DFT results

HSE06 (relaxed in HSE06) run on interstitial O in non-crystalline In-Ga oxide of metal ratio In:Ga = 3:1, at a site where it rests at charge 0 as a peroxide ion, with O bonded to In at 2.13 Å, In at 2.32 Å, In at 2.38 Å, and O bonded to In at 2.14 Å, In at 2.15 Å (remark: a learned potential made the glass; not checked against measurements, and a related check on crystals missed; the RPA puts such levels lower in energy; one site in one model; includes a lasting rearrangement of the glass) finished: transition level below conduction band (0/-2) = 0.90 eV
DD-PBE0 run on +2 charge state of the peroxide created when holes self-trap in amorphous InGaZnO4 with its density lowered to 5.53 g/cm³, on atoms within a few Å of an O site at the top of the valence band, originally bonded to Zn at 1.92 Å, Zn at 1.93 Å, Zn at 2.03 Å, In at 2.13 Å (remark: a learned potential made the glass; not checked against measurements, and a related check on crystals missed; one site in one model) finished: transition level below conduction band (+2/0) = 2.37 eV, transition level above valence band (+2/0) = 1.28 eV
DFT-HSE06 run on a-InGaZnO (In:Ga:Zn = 3:1:1) with one O atom replaced by N, mean over sites (remark: a learned potential made the glass; not checked against measurements, and a related check on crystals missed; a single hole may be bound too weakly) finished: transition level below conduction band (+1/0) = 0.43 eV, transition level below conduction band (0/-1) = 0.47 eV, transition level above valence band (+1/0) = 1.79 eV, transition level above valence band (0/-1) = 1.75 eV
DFT-HSE06 run on oxygen vacancy (V_O) in amorphous gallium zinc oxide with Ga:Zn = 2:1, mean over 18 sites with 2 Ga + 1 Zn around the O site (remark: a learned potential made the glass; not checked against measurements; the RPA puts such levels lower in energy) finished: transition level below conduction band (+2/0) = 0.48 eV, transition level below conduction band (+2/0, after any downhill hop at each charge) = 0.38 eV
DFT-HSE06 run on interstitial O in amorphous In-Ga-Zn oxide (In:Ga:Zn = 3:2:1), at a site where it rests at charge 0 as a peroxide ion, with O bonded to In at 2.12 Å, In at 2.18 Å, and O bonded to In at 2.19 Å, In at 2.25 Å (remark: a learned potential made the glass; not checked against measurements, and a related check on crystals missed; a single hole may be bound too weakly; one site in one model; includes a lasting rearrangement of the glass) finished: transition level below conduction band (0/-1) = 0.23 eV, transition level below conduction band (-1/-2) = 0.96 eV, transition level above valence band (0/-1) = 2.16 eV, transition level above valence band (-1/-2) = 1.42 eV
HSE06 (relaxed in HSE06) run on N dopant at the O site of amorphous In-Zn-O with cation ratio In:Zn = 2:1, at an O site originally bonded to Zn at 2.07 Å, Zn at 2.10 Å, In at 2.17 Å, In at 2.32 Å (remark: a learned potential made the glass; not checked against measurements, and a related check on crystals missed; the RPA puts such levels lower in energy; one site in one model) finished: transition level below conduction band (+1/-1) = 0.41 eV
DFT-r2SCAN run on a-Ga2O3:H_i, 180-atom sample no. 6 (remark: a learned potential made the glass; not checked against measurements; the RPA puts such levels lower in energy) finished: transition level below conduction band (+1/-1, between each charge's most stable site, counting only the hydride at -1) = -0.62 eV, transition level below conduction band (+1/-1, between each charge's most stable site) = -0.45 eV
DFT-HSE06 run on V_O+H complex in a-InGaO with In:Ga = 1:5, mean over sites (remark: a learned potential made the glass; not checked against measurements; the RPA puts such levels lower in energy; some of its traps are shallow in r2SCAN, and may ionise in a larger cell) finished: transition level below conduction band (+1/-1) = -0.35 eV, transition level below conduction band (+1/-1, after any downhill hop at each charge) = -0.46 eV